MACE-MPA-0 (machine-learned potential) gives BeAg₂SnTe₄ (space group I-4) an isotropic shear modulus μ (Hill approximation) of 14.02 GPa, a Young's modulus (Voigt–Reuss–Hill average) of 37.70 GPa, a c11 of 51.39 GPa, a c12 of 34.78 GPa, a c13 of 34.94 GPa and a c33 of 50.92 GPa.

vdW-DF2 predicts that Ta₃W₅ (space group Im-3m) has a lowest optical-branch frequency at the BZ center (negative for an imaginary mode) of 129.4 1/cm.

HSE06 predicts that NaAgPbSnCl6 (space group R3) has a formation energy per atom of -1.16 eV atom⁻¹.

r2SCAN gives TiRhSi (space group Pnma) a mean atomic volume of 14.3 Å^3/atom.

PBEsol gives BiAlO₃ (space group P4mm) (under an applied pressure of 10 GPa) a mean atomic volume of 10.3 Å^3/atom.

r2SCAN predicts that Nb₆CN₅ (space group P-31m) has a mean atomic volume of 10.7 Å^3/atom.

PBEsol predicts that ScIn₃N₄ (space group P-43m) has a calculated band gap of 1.11 eV.

SevenNet-0 (machine-learned potential) gives NbCrMo (space group Imma) a formation energy per atom of -0.10 eV atom⁻¹.